Calculated properties

| Crystal | Space group | Case | Functional | Remark | Average κ_L at 300 K (HSE06 BTE, one element's mass modified) [W/(m·K)] | κ_L along the highest-κ_L direction with one element's mass modified (BTE, HSE06, 300 K) [W/(m·K)] | Lattice thermal conductivity along the least conductive direction at 300 K (BTE, HSE06, atomic mass of one element changed) [W/(m·K)] | HSE06 BTE anisotropy factor of κ_lat (max/min over directions) at T = 300 K with the mass of one atomic species changed | Directionally averaged lattice thermal conductivity of the isotopically pure crystal at 300 K from the Boltzmann transport equation using HSE06, with an altered atomic mass for one element [W/(m·K)] | a-axis lattice thermal conductivity at 300 K (BTE, HSE06, atomic mass of one element modified) [W/(m·K)] |
|---|---|---|---|---|---|---|---|---|---|---|
| La2SnTe | I41/amd | temperature: 300, grain: 20, mass of: Te, mass: 79.0 | Boltzmann equation in the hybrid HSE06, with Te's mass set to 79 | without scattering by electrons; metallic, and in good metals electrons carry most of the heat; the lattice part leaves out scattering by electrons, so may be too high | 15.02 | 16.97 | 11.12 | 1.53 | 15.34 | 16.97 |